First-principles data

r²SCAN+rVV10 run on anatase TiO2 co-doped with 1 Sc and 1 P on Ti sites per 16 formula units, lowest arrangement found, stress-free, space group P1 (remark: not checked against measurements) finished: average Ti bond length = 1.937 Å, length of the shortest bond to any titanium atom = 1.776 Å, effective coordination number (ECN) of titanium = 5.7, largest titanium shift from the ideal position = 0.17 Å, average Sc bond length = 2.046 Å, length of the shortest bond to any scandium atom = 1.975 Å
r²SCAN+rVV10 run on rutile TiO2 with 1 Sc for Ti and 1 V for Ti in 16 formula units, lowest arrangement found, stress-free, space group Cm (remark: not checked against measurements) finished: average Ti bond length = 1.951 Å, length of the shortest bond to any titanium atom = 1.845 Å, effective coordination number (ECN) of titanium = 5.9, largest titanium shift from the ideal position = 0.14 Å, average V bond length = 1.814 Å, length of the shortest bond to any vanadium atom = 1.754 Å
r²SCAN+rVV10 run on B/F co-substituted anatase TiO2 with 1 B on the Ti sublattice and 1 F on the O sublattice per 16 f.u., lowest arrangement found, stress-free, space group P1 (remark: not checked against measurements) finished: average Ti bond length = 1.940 Å, length of the shortest bond to any titanium atom = 1.797 Å, effective coordination number (ECN) of titanium = 5.8, largest titanium shift from the ideal position = 0.15 Å, average B bond length = 1.379 Å, length of the shortest bond to any boron atom = 1.366 Å